Computed values

compound & case & method & remark & result \\
\hline
Pt(111) (clean surface) & reaction Hf(MeCp)2Me(OMe) → Hf(MeCp)2(OMe)* + Me* (Hf(MeCp)2Me(OMe) = methoxo(methyl)bis(methylcyclopentadienyl)hafnium), 1.07 nm² cell, gas at 10 Pa & transition-state theory on r²SCAN+rVV10 & this method missed its lab check on sticking probabilities; a higher saddle may lie on the way; an approximate top, which may be no true saddle; its electronic state is in doubt; the saddle may be that of another motion; with estimated vibrations & Arrhenius activation energy of the reaction from the adsorbed state (250 °C) 0.22 eV; log10 of the prefactor of the reaction from the adsorbed state in s⁻¹ (250 °C) 13.1; log10 of the rate constant of the reaction from the adsorbed state in s⁻¹ (250 °C) 10.9; log10 of the reverse rate constant in s⁻¹ (250 °C) -7.4; log10 of the reaction probability per collision (250 °C) 0.0 \\
Si(100)-(2×1), with one H on each dimer atom, carrying the product of RuO4 → RuO3* + O* (with further changes of bonds, opening one of the surface's Si-Si bonds, with one of its O inserted into a bond of the surface) & H2 adsorbed, 1.18 nm² cell, gas at 10 Pa & transition-state theory on optB88-vdW//r²SCAN+rVV10 & not checked against measurements; the precursor's own reaction is doubtful; the reference surface relaxed to a lower form & log10 of the equilibrium fractional coverage by the intact molecule, ignoring reactions (250 °C) -7.3 \\
bare TiN(100) slab & tricarbonyl(trimethylenemethane)ruthenium adsorbed on a full inhibitor layer of methanesulfonic acid (bound by MeSO3H → CH3SO3* + ½ H2; 5.6 per nm²), 1.78 nm² cell, gas at 10 Pa & transition-state theory on rev-vdW-DF2//r²SCAN+rVV10 & not checked against measurements; its electronic state is in doubt; with estimated vibrations & log10 of the equilibrium fractional coverage by the intact molecule, ignoring reactions (250 °C) -11.3 \\
amorphous SiO$_{2}$ with a methylated surface, used as a model of SiOCH, having 2.8 Si-CH$_{3}$ and 1.4 OH per square nanometer & bis(N,N'-diisopropylacetamidinato)manganese adsorbed, 1.45 nm² cell & transition-state theory on HSE06-D3(BJ)//r²SCAN+rVV10 & not checked against measurements; one patch of a glass that a learned potential made; the slab may have a lower form & Arrhenius activation energy of molecular desorption (250 °C) 1.13 eV; log10 of the rate constant of molecular desorption in s⁻¹ (150 °C) 6.5; log10 of the rate constant of molecular desorption in s⁻¹ (250 °C) 9.1; log10 of the rate constant of molecular desorption in s⁻¹ (350 °C) 10.9; log10 of the rate constant of molecular desorption in s⁻¹ (450 °C) 12.1 \\
amorphous HfO$_{2}$ surface with an OH density of 6.7 nm⁻² & reaction O-H* + HfCl4 → O-HfCl3* + HCl at a full inhibitor layer of butanoic acid (bound by nPrCOOH + OH* → C4H7O2* + H2O; 5.0 per nm²), 1.19 nm² cell, gas at 10 Pa & transition-state theory on optB88-vdW//r²SCAN+rVV10 & not checked against measurements; a lower path may exist; from a constrained structure, not a true saddle; one patch of a glass that a learned potential made; the final products' energy is unknown; with estimated vibrations & log10 of the net rate per site in s⁻¹, ignoring competing reactions (150 °C) -34.1; log10 of the net rate per site in s⁻¹, ignoring competing reactions (250 °C) -27.8; log10 of the net rate per site in s⁻¹, ignoring competing reactions (350 °C) -23.5 \\
hydroxylated monoclinic ZrO$_{2}$(-111) (4.5 bridging OH per nm²) bearing the product of O-H* + MoO$_{2}$Br$_{2}$ → O-MoO$_{2}$Br* + HBr & reaction MoO2Br* + H2 → MoHO2* + HBr, 1.33 nm² cell, gas at 10 Pa & transition-state theory on rev-vdW-DF2//r²SCAN+rVV10 & not checked against measurements; the adsorbed and transition states count from slightly different forms of the surface; the reference surface relaxed to a lower form & log10 of the net rate per site in s⁻¹, ignoring competing reactions (150 °C) -15.6; log10 of the net rate per site in s⁻¹, ignoring competing reactions (250 °C) -12.1; log10 of the net rate per site in s⁻¹, ignoring competing reactions (350 °C) -9.8; log10 of the net rate per site in s⁻¹, ignoring competing reactions (450 °C) -8.1 \\
W(110) (clean surface) & (tert-butyl)(dimethylamino)dimethylsilane adsorbed, 1.13 nm² cell & r²SCAN+rVV10 & - & change in the cell's dipole moment on adsorption (positive if its positive end points outward) 0.98 e Å; change in work function on adsorption -1.56 eV; zero-point correction to the adsorption energy 0.00 eV; harmonic entropy of adsorption (250 °C, 1 bar) -229 J/(mol K) \\
amorphous Al$_{2}$O$_{3}$ surface with an OH density of 7.2 nm⁻² & reaction [C8H17O3P]H* + MoO2Cl2 → [C8H17O3P]MoO2Cl* + HCl at a full inhibitor layer of octylphosphonic acid (bound by OctPO3H2 → OctPO3H2*; 4.5 per nm²), less one molecule per cell,, 1.11 nm² cell & HSE06-D3(BJ)//r²SCAN+rVV10 & not checked against measurements; from a constrained structure, not a true saddle; one patch of a glass that a learned potential made; the products lie above the transition state; the reference layer relaxed to a lower form; the slab has a lower form & transition-state energy (relative to the separated reactants) -0.29 eV \\
Cu(100) (clean surface) & reaction MoCl5 → MoCl4* + Cl* at a full inhibitor layer of (dimethylamino)trimethylsilane (bound by SiMe3(NMe2) → SiC5H14N* + ½ H2; 2.0 per nm²), less one molecule per cell,, 1.01 nm² cell, gas at 10 Pa & transition-state theory on rev-vdW-DF2//r²SCAN+rVV10 & not checked against measurements; with estimated vibrations & Arrhenius activation energy of the reaction from the adsorbed state (400 °C) 0.38 eV; log10 of the rate constant of the reaction from the adsorbed state in s⁻¹ (400 °C) 10.4; log10 of the reverse rate constant in s⁻¹ (400 °C) 11.0; log10 of the forward rate per site in s⁻¹, ignoring the reverse reaction (400 °C) 4.1 \\
bare NiAl(110) & reaction MoF6 → MoF5* + F*, 0.92 nm² cell & RPBE//r²SCAN+rVV10 & not checked against measurements; other bonds change too & reaction energy (from the separated reactants to the adsorbed products, with the surface annealed) -1.71 eV \\
amorphous MoO$_{3}$, OH coverage 4.1 nm⁻² (native MoOx model) & tricarbonyl(trimethylenemethane)ruthenium adsorbed on a full inhibitor layer of ethanol (bound by EtOH + OH* → C2H5O* + H2O; 3.4 per nm²), less one molecule per cell,, 1.46 nm² cell & transition-state theory on r²SCAN+rVV10 & not checked against measurements; one patch of a glass that a learned potential made; with estimated vibrations & Arrhenius activation energy of molecular desorption (250 °C) 0.54 eV; log10 of the prefactor of molecular desorption in s⁻¹ (250 °C) 17.6; log10 of the rate constant of molecular desorption in s⁻¹ (150 °C) 11.1; log10 of the rate constant of molecular desorption in s⁻¹ (250 °C) 12.3 \\
molybdenum (110) surface with an ordered (2×1) oxygen adlayer in three-fold hollows at half-monolayer coverage & reaction Ru(EtCp)2 → C14H17Ru* + H* (by C-H scission, on the surface's metal atoms; Ru(EtCp)2 = bis(ethylcyclopentadienyl)ruthenium) at a full inhibitor layer of aniline (bound by aniline → C6H6N* + ½ H2; 3.9 per nm²), 1.82 nm² cell & r²SCAN+rVV10 & - & Bader charge of the reacting Mo atom at the transition state 0.62 e; Bader charge of the reacting C atom at the transition state -0.25 e; Bader charge of the reacting H atom at the transition state -0.31 e \\
clean distorted cubic-phase TaN(100) & reaction [C4H9O3P]H* + MoCl5 → [C4H9O3P]MoCl4* + HCl at a full inhibitor layer of butylphosphonic acid (bound by BuPO3H2 → PC4H10O3* + ½ H2; 5.2 per nm²), less one molecule per cell,, 1.54 nm² cell & r²SCAN+rVV10 & not checked against measurements; a structure isn't fully relaxed; from a constrained structure, not a true saddle; the adsorbed precursor is ionized, so this holds only at about one per cell; the ideal slab's distortion is peculiar to this cell; the reference layer relaxed to a lower form; the true top may be higher & activation barrier (from the adsorbed state) 2.36 eV \\
Co(0001) (clean surface) & reaction Mo(PhEt)2 → Mo(PhEt)* + PhEt* (Mo(PhEt)2 = bis(ethylbenzene)molybdenum), 1.47 nm² cell & optB88-vdW//r²SCAN+rVV10 & not checked against measurements; a structure isn't fully relaxed & reaction energy (from the separated reactants to the adsorbed products) -2.95 eV \\
bare TiC(100) slab & reaction Ru(dmbd)(CO)3 → Ru(dmbd)(CO)2* + CO* (Ru(dmbd)(CO)3 = tricarbonyl(2,3-dimethylbutadiene)ruthenium), 1.21 nm² cell & optB88-vdW//r²SCAN+rVV10 & not checked against measurements & reaction energy (from the separated reactants to the adsorbed products) -2.04 eV \\
(0001)-oriented Ru with a (2×2) superstructure of hcp-bound O (one O per four surface Ru atoms) & tetrakis(tert-butoxo)hafnium adsorbed, 1.76 nm² cell & transition-state theory on optB88-vdW//r²SCAN+rVV10 & not checked against measurements; includes a rearrangement of the surface & Arrhenius activation energy of molecular desorption (250 °C) 1.81 eV; log10 of the rate constant of molecular desorption in s⁻¹ (150 °C) 2.3; log10 of the rate constant of molecular desorption in s⁻¹ (250 °C) 6.5; log10 of the rate constant of molecular desorption in s⁻¹ (350 °C) 9.2; log10 of the rate constant of molecular desorption in s⁻¹ (450 °C) 11.2 \\
Si0.5Ge0.5(100), with OH on each dimer's Si and H on its Ge, on alternate sides of the row & reaction Ge-H* + MoOCl4 → Ge-(MoOCl4·H)*, 1.22 nm² cell, gas at 10 Pa & transition-state theory on r²SCAN+rVV10 & this method missed its lab check on sticking probabilities; an electron probably moves on adsorption; one random arrangement of the alloy; with estimated vibrations & log10 of the prefactor of the reaction from the adsorbed state in s⁻¹ (250 °C) 11.6; log10 of the rate constant of the reaction from the adsorbed state in s⁻¹ (250 °C) -0.5 \\
amorphous Ta2O5 with 4.7 OH per nm², carrying the product of O-H* + Ru(acac)3 → O-Ru(acac)2* + Hacac & reaction Ru(acac)2* + H2 → RuH(acac)* + Hacac, 1.27 nm² cell, gas at 10 Pa & transition-state theory on optB88-vdW//r²SCAN+rVV10 & not checked against measurements; one patch of a glass that a learned potential made; the slab has a lower form & Arrhenius activation energy of desorption of the gaseous product (250 °C) 0.61 eV; log10 of the rate constant of desorption of the gaseous product in s⁻¹ (250 °C) 12.7 \\
amorphous Si3N4 with 4.3 NH2 and 4.3 NH per nm² & HfCl4 adsorbed on a full inhibitor layer of phenol (bound by phenol → C6H5O* + H*; 1.7 per nm²), less one molecule per cell,, 1.16 nm² cell, gas at 10 Pa & transition-state theory on optB88-vdW//r²SCAN+rVV10 & not checked against measurements; one patch of a glass that a learned potential made; the slab has a lower form; with estimated vibrations & log10 of the equilibrium fractional coverage by the intact molecule, ignoring reactions (250 °C) 0.0 \\
Ge(100)-2×1:H, with a single H on every dimer atom & reaction Ge-H* + MoCl5 → Ge-Cl* + MoHCl4, 1.28 nm² cell, gas at 10 Pa & transition-state theory on rev-vdW-DF2//r²SCAN+rVV10 & this method missed its lab check on sticking probabilities; a lower path may exist; an electron probably moves on adsorption; with estimated vibrations & log10 of the rate constant of the reaction from the adsorbed state in s⁻¹ (250 °C) 6.3 \\
hydroxylated h-La$_{2}$O$_{3}$(0001) with 10.0 OH nm⁻² & HfCl4 adsorbed on a full inhibitor layer of aniline (bound by aniline + OH* → C6H6N* + H2O; 3.3 per nm²), less one molecule per cell,, 1.20 nm² cell & optB88-vdW//r²SCAN+rVV10 & not checked against measurements; the slab has a lower form; the surface has many forms, and lower ones may exist & molecular adsorption energy (negative if bound) -1.75 eV \\